[HSE06@PBE] SrPbCl4 [R-3m], +1.5% uniaxial strain along [11-20]: calculated minimum direct band gap = 5.283 eV